Crystal & Space group & Theory & Result \\
\hline
SrAt2 & P-3m1, #164 & HSE06+D3 & calculated bandgap energy 3.8 eV \\
BaAu2Al2 intermetallic & P4/nmm, #129 & rSCAN & average volume per atom 23 Å³ per atom \\